CH₃C adlayer on the Hf/N-terminated HfN(100) surface (1.03 nm² cell) was studied in rev-vdW-DF2 (remark: not checked against measurements; the program warned about an electronic state), where its mean formation energy per adsorbate (6.8 per nm², against CH4(g) and H2(g)) equals 2.78 eV, its mean formation energy per adsorbate (7.8 per nm², against CH4(g) and H2(g)) equals 2.86 eV, its mean formation energy per adsorbate (8.8 per nm², against CH4(g) and H2(g)) equals 2.93 eV and its mean formation energy per adsorbate (9.7 per nm², against CH4(g) and H2(g)) equals 3.07 eV.
an adsorption layer of SiCl on the (210) facet of TiSi (silicon termination, cell edges b < c < a) (0.97 nm² cell) was studied in optB88-vdW//rev-vdW-DF2 (remark: not checked against measurements), where its mean formation energy per adsorbate (1.0 per nm², against SiH4(g), HCl(g) and H2(g)) equals -1.17 eV and its mean formation energy per adsorbate (12.3 per nm², against SiH4(g), HCl(g) and H2(g)) equals -0.57 eV.
an adlayer of NH on the Si termination of Mo₅Si₃(110) (1.01 nm² cell) was studied in r2SCAN+rVV10//rev-vdW-DF2 (remark: not checked against measurements), where its mean formation energy per adsorbate (1.0 per nm², against NH3(g) and H2(g)) equals -0.91 eV, its mean formation energy per adsorbate (4.0 per nm², against NH3(g) and H2(g)) equals -0.75 eV, its mean formation energy per adsorbate (6.0 per nm², against NH3(g) and H2(g)) equals -0.67 eV, its mean formation energy per adsorbate (8.0 per nm², against NH3(g) and H2(g)) equals -0.66 eV and its mean formation energy per adsorbate (9.9 per nm², against NH3(g) and H2(g)) equals -0.56 eV.
Within RPBE//rev-vdW-DF2, a layer of Ti adatoms on the Al-terminated (110) face of gamma-phase TiAl (1.37 nm² cell) (remark: not checked against measurements; lies above a mixture of thinner and denser layers in rev-vdW-DF2) is found to have a mean formation energy per adsorbate (4.4 per nm², against Ti(s)) of 0.26 eV, a mean formation energy per adsorbate (11.7 per nm², against Ti(s)) of 0.16 eV, a mean formation energy per adsorbate (13.1 per nm², against Ti(s)) of 0.14 eV and a mean formation energy per adsorbate (16.1 per nm², against Ti(s)) of 0.10 eV.
Al(CH₃) overlayer on Cu(111) (0.9 nm² cell) was studied in rev-vdW-DF2 (remark: not checked against measurements; lies above a mixture of thinner and denser layers in rev-vdW-DF2), where its mean formation energy per adsorbate (3.3 per nm², against Al(s), CH4(g) and H2(g)) equals -0.12 eV and its mean formation energy per adsorbate (11.1 per nm², against Al(s), CH4(g) and H2(g)) equals 0.41 eV.
Within rev-vdW-DF2, an adlayer of acac on Si-terminated NiSi2(111) (1.54 nm² cell, acac: acetylacetonate) (remark: not checked against measurements) is found to have a mean formation energy per adsorbate (0.7 per nm², against CH4(g), H2O(g) and H2(g)) of 4.02 eV, a mean formation energy per adsorbate (1.3 per nm², against CH4(g), H2O(g) and H2(g)) of 4.03 eV, a mean formation energy per adsorbate (2.0 per nm², against CH4(g), H2O(g) and H2(g)) of 4.03 eV, a mean formation energy per adsorbate (2.6 per nm², against CH4(g), H2O(g) and H2(g)) of 4.06 eV, a mean formation energy per adsorbate (4.6 per nm², against CH4(g), H2O(g) and H2(g)) of 4.51 eV and a mean formation energy per adsorbate (5.2 per nm², against CH4(g), H2O(g) and H2(g)) of 4.79 eV.
Within r2SCAN+rVV10//rev-vdW-DF2, a layer of Me-amd* on Ni(111) (0.85 nm² cell, Me-amd: N,N'-dimethylacetamidinate) (remark: not checked against measurements) is found to have a mean formation energy per adsorbate (1.2 per nm², against CH4(g), NH3(g) and H2(g)) of 3.42 eV, a mean formation energy per adsorbate (2.4 per nm², against CH4(g), NH3(g) and H2(g)) of 3.50 eV and a mean formation energy per adsorbate (3.5 per nm², against CH4(g), NH3(g) and H2(g)) of 3.81 eV.
Within r2SCAN+rVV10//rev-vdW-DF2, an adlayer of atomic Cl on Al/Co-terminated CoAl(110) (0.91 nm² cell) (remark: not checked against measurements; the surface itself rearranges; the energy of spin polarization is rev-vdW-DF2's; the slab's lower magnetic state isn't used) is found to have a mean formation energy per adsorbate (11.0 per nm², against Cl2(g)) of -1.97 eV.
Within RPBE//rev-vdW-DF2, the CH* adlayer on β-Mo₂N(001) (Mo/N termination) (1.08 nm² cell) (remark: not checked against measurements; the surface itself rearranges; lies above a mixture of thinner and denser layers in rev-vdW-DF2) is found to have a mean formation energy per adsorbate (9.3 per nm², against CH4(g) and H2(g)) of 1.82 eV.
Within r2SCAN+rVV10//rev-vdW-DF2, N(CH₃)₂ adlayer on the Al/Sc-terminated Al₃Sc(111) surface (1.16 nm² cell) (remark: not checked against measurements; the surface itself rearranges) is found to have a mean formation energy per adsorbate (6.0 per nm², against CH4(g), NH3(g) and H2(g)) of 1.82 eV.
atomic oxygen adsorbed as a layer on Rh(111) (1.01 nm² cell) was studied in RPBE//rev-vdW-DF2, where its mean formation energy per adsorbate (13.9 per nm², against O2(g)) equals -0.99 eV and its mean formation energy per adsorbate (15.9 per nm², against O2(g)) equals -0.84 eV.
Within rev-vdW-DF2, an adlayer of TiCp on Si-terminated C49-TiSi2(021) (axes a < c < b) (1.9 nm² cell) (remark: not checked against measurements; a forced packing, past saturation; the program warned about an electronic state) is found to have a mean formation energy per adsorbate (4.7 per nm², against Ti(s), CH4(g) and H2(g)) of 4.20 eV.